| formula | symmetry | system | expt. | functional | remark | result |
|---|---|---|---|---|---|---|
| trigonal Al3 Co5 | P3m1 | - | - | PET-OMat-S (machine-learned potential) | - | formation energy -0.06 eV/atom |
| LiMgPtBi | F-43m | on the lattice of LiMgPtSb | - | LDA (VWN) | - | calculated band-gap energy 0.00 eV |
| Fe8Ag | I4/mmm | no spin | - | BEEF-vdW | doubtful: it includes the strain energy of another functional's geometry | E − EFM (reference started ferromagnetic) 344.4 meV per Fe atom |
| monoclinic Fe4 Ta4 Ti1 V3 | P2/m | - | - | DFT (PBEsol) | - | incompressibility 237 GPa |
| triclinic Ca2 Mn1 N3 | P-1 | - | - | r2SCAN meta-GGA | - | net magnetic moment μ 0.00 μB/atom |
| trigonal Al6 Cu1 Ni1 Pt2 | P3m1 | - | - | r2SCAN meta-GGA | - | density of electronic states g(E) within roughly 0.2 eV on either side of the Fermi level 0.187 states/eV per atom |
| monoclinic C10 Cl4 N4 S4 | P2_1/c | - | - | rVV10 | doubtful | hole effective mass (harmonic mean over directions) 8.399 m0 |
| monoclinic Br1 F1 Pb1 | C2/m | - | - | DD-PBE0 | - | calculated band-gap energy 4.62 eV |
| tetragonal tungsten bronze K2LaNb5O15 | P4/mbm | ε_biax = -2.4% in the (001) plane | - | r2SCAN meta-GGA | - | calculated lowest direct band-gap energy E_dir 2.704 eV |
| monoclinic F7 Sr1 Ta1 | P2_1/m | - | - | DFT-LDA | doubtful: it includes the strain energy of another functional's geometry | formation energy -3.93 eV/atom |
| Ca2Pd4AgSb3 | P-4m2 | - | - | DFT (PBEsol) | without LO-TO splitting | highest phonon wavenumber at q = 0 (without LO–TO splitting) 224 cm⁻¹ |
| trigonal Hf2 Ni3 Si4 | P-3m1 | - | - | WC | - | calculated band-gap energy 0.00 eV |
| TiBr2I2 | Cmmm | - | - | SCAN | - | calculated band-gap energy 0.54 eV |
| rhombohedral C1 Ge5 Si8 | R3m | - | - | r2SCAN meta-GGA | - | volume 19.6 Å³ per atom |
| trigonal Al5 As4 In1 P2 | P3m1 | [1-100] axis strained uniaxially by +2% | - | HSE06 hybrid DFT | - | calculated lowest direct band-gap energy E_dir 1.903 eV; hole effective mass (harmonic mean over directions) 0.310 m0; energy relative to the unstrained structure 3.260 meV atom⁻¹; uniaxial stress (+ tensile, − compressive) 2.259 GPa |
| 2H-SnS2 | P-3m1 | +2.4% shear strain between [1-100] and [11-20] | unstrained SnS2 (CdI2 type, P-3m1): smallest direct gap 2.88 eV (single crystal, forbidden direct transitions, optical absorption) | r2SCAN0 | - | calculated lowest direct band-gap energy E_dir 3.735 eV |